Computed values

SnNb2O6 (space group P3) was studied in r²SCAN, where its energy of formation equals -2.50 eV per atom.
Within r²SCAN+U, CuFe5O9 (space group P-1) is found to have a net moment of 0.20 μB per atom.
Sr3Pb4Cu2S8 (space group P-1) was studied in r²SCAN, where its binding energy of a hydrogen-like donor equals 1.1 meV, its orbital radius of a hydrogen-like donor equals 86.3 Å and its static permittivity that screens a point charge equals 77.4.
Zr2Mo2C3 (space group C2/m) was studied in r²SCAN, where its density equals 7.40 g/cm³, its energy above competing phases equals 6 meV/atom, its cohesive energy equals 7.12 eV/atom and its states at Fermi level equals 0.43 per eV per atom.
Nb3SbSe6 (space group P6322) was studied in r²SCAN+rVV10, with faces that a learned potential relaxed and DFT didn't, where its formation energy of a 5 nm particle, from slabs that a learned potential relaxed and DFT didn't equals -0.725 eV per atom.
AgZnSiO2(BO3) (space group P65) was studied in r²SCAN, where its flatness of the equilibrium shape equals 1.
CrIr3 (space group Pm-3m) was studied in r²SCAN, where its net moment equals 0.33 μB per atom.
TiW2B4(001) (space group Pmma) was studied in r²SCAN, where its surface energy equals 2.70 J/m².
NaSr7Ge8O24 (space group Pm-3m) was studied in r²SCAN, where its density equals 6.08 g/cm³, its energy above competing phases equals 111 meV/atom, its cohesive energy equals 5.13 eV/atom and its states at Fermi level equals 0.28 per eV per atom.
Within r²SCAN+rVV10, La2RuIr3(10-10) (space group P-3m1) is found to have a surface energy of 2.05 J/m².
Within r²SCAN, MoNiP2 (space group P63/mmc) is found to have an energy of formation of -0.63 eV per atom.
Pb2MgCl6 (space group P-3) was studied in r²SCAN+rVV10, where its density equals 4.94 g/cm³, its energy above competing phases equals 39 meV/atom and its cohesive energy equals 3.45 eV/atom.